Simulation summary

Crystal  Case  Theory  Remark  Result
dissociative (e,2e) reaction of gas-phase InHBr leading to neutral InBr and the H⁺ ion  -  B2GP-PLYP-D3(BJ)//ωB97X-D3(BJ)  not checked against measurements  Eth (thermochemical, 0 K) 14.23 eV
amorphous SiO2 film surface with an areal OH density of 4.1/nm²  inhibitor layer of CF3COOH (bound by CF3COOH + OH* → C2O2F3* + H2O), A = 1.45 nm² per cell  HSE06-D3(BJ)//r2SCAN+rVV10  r2SCAN+rVV10 missed its lab check on layers' densities and losses; one patch of a glass that a learned potential made; the slab has a lower form  coverage-dependent reaction energy per added molecule (0 to 0.7 molecules per nm²) -0.09 eV; coverage-dependent reaction energy per added molecule (0.7 to 1.4 molecules per nm²) 0.27 eV; coverage-dependent reaction energy per added molecule (1.4 to 2.1 molecules per nm²) 0.21 eV; coverage-dependent reaction energy per added molecule (2.1 to 2.8 molecules per nm²) 0.14 eV; coverage-dependent reaction energy per added molecule (2.8 to 3.4 molecules per nm²) 0.38 eV; coverage-dependent reaction energy per added molecule (3.4 to 4.1 molecules per nm²) 0.99 eV
bare Si(100) p(2×2) surface with tilted dimers  O atom (bonded to C, and to Si of the surface) of intact adsorbed HCOOH, surface concentration Γ = 0.85 nm⁻²  PBEsol ΔSCF on r2SCAN+rVV10 geometries  not checked against measurements; at best metastable, as a reacted form is lower  O 1s core-level shift with respect to C-bound O in gaseous HCOOH -2.92 eV
4H-silicon carbide  native C interstitial paired with Al incorporated on the Si sublattice, 4H polytype, charge 0, spin 1/2, on the quasi-cubic site of Si, about Cs symmetry, nucleus: C with 4 Si at 1.86 to 1.90 Å, 3.02 Å from the atom with the most spin, mean of 2 alike  DD-PBE0 on HSE06 geometries  -  ¹³C Fermi contact term a 9.47 MHz; anisotropic ¹³C HFC A_aniso (A∥ = A_iso + 2A_aniso) 1.91 MHz; Voronoi spin population of the atom 0.017 electrons